cubic intermetallic MgCd<sub>2</sub>Pr (Fm-3m) was studied in DFT-PBEsol (remark: doubtful: it includes the strain energy of another functional's geometry), where its energy of mixing from Mg3Pr and Cd3Pr in the Fm-3m structure equals -64.38 meV/atom.

Within DFT-PBE, calcite-type vanadium(III) borate (remark: doubtful) is found to have a largest spin moment on one atom of 1.918 μB.